TaNbAl6 (C2) | DFT-LDA (remark: doubtful: it includes the strain energy of another functional's geometry) | total energy with respect to the C2/m configuration with 50% unlike-atom pairs: -0.068 meV/atom
Zr3CN2 (C2/m) | PET-OMat-S (machine-learned potential) | total energy with respect to the C2/m configuration with 50% unlike-atom pairs: -2.096 meV/atom